* TaPt6Pb (P4/mmm): HSE06 hybrid DFT energy of formation -0.55 eV/atom
* C26H12Te8 (P-1): vdW-DF-cx (remark: doubtful: it includes the strain energy of another functional's geometry) energy of formation 0.37 eV/atom
* Sr2PI (R-3m): r2SCAN meta-GGA energy of formation -1.74 eV/atom
* ScZrBi (I4/mmm): AM05 (remark: doubtful: it includes the strain energy of another functional's geometry) energy of formation -0.53 eV/atom
* Mg2GeO4 (magnesium orthogermanate) (P-3m1): PBEsol+D3 (remark: doubtful: it includes the strain energy of another functional's geometry) energy of formation -2.40 eV/atom
* Gd3Ga5O12 (Ia-3d): GGA-PBEsol energy of formation -2.60 eV/atom
* MgZn3W4S16 (C2): GGA-PBEsol energy of formation -0.46 eV/atom
* VTaSi (I4/mmm): DFT-LDA (remark: doubtful: it includes the strain energy of another functional's geometry) energy of formation -0.20 eV/atom
* Ba2RuHgN (P4/mmm): SevenNet-0 (machine-learned potential) energy of formation -0.37 eV/atom
* Ba4TeSI2 (P-1): vdW-DF3-opt2 (remark: doubtful: it includes the strain energy of another functional's geometry) energy of formation -1.85 eV/atom
* Zr2Fe3Co (P63/mmc): MACE-MPA-0 (machine-learned potential) energy of formation -0.26 eV/atom
* RuCo2Pt5Ni2 (P2/m): r2SCAN meta-GGA (remark: doubtful) energy of formation -0.09 eV/atom
* La4AsS7 (P-4m2): HSE06 hybrid DFT energy of formation -1.90 eV/atom
* AlB6P7 (R3): r2SCAN meta-GGA energy of formation -0.40 eV/atom
* CoRh3As4S4 (R3): GGA-PBEsol energy of formation -0.66 eV/atom
* Pb3HgS4 (P4/mmm): HSE06 hybrid DFT (remark: doubtful: it includes the strain energy of another functional's geometry) energy of formation -0.39 eV/atom
* Ca2C3 (Pnnm): r2SCAN meta-GGA energy of formation -0.31 eV/atom
* MoCu (Pnma): r2SCAN meta-GGA energy of formation 0.26 eV/atom
* Cu3AgHf2S4Se2 (P1): r2SCAN meta-GGA energy of formation -0.84 eV/atom
* Mn5Ni (P-62m): RPA@r2SCAN energy of formation 0.00 eV/atom
* In4NPAs2 (P3m1): HSE06 hybrid DFT (remark: doubtful: it includes the strain energy of another functional's geometry) energy of formation -0.08 eV/atom
* Zr5Zn2Al (I4/mmm): optB88-vdW (remark: doubtful: it includes the strain energy of another functional's geometry) energy of formation -0.29 eV/atom
* InSeO3H (P-1): r2SCAN meta-GGA energy of formation -0.89 eV/atom
* Fe6GaSi (P-6m2): GGA-PBEsol energy of formation -0.22 eV/atom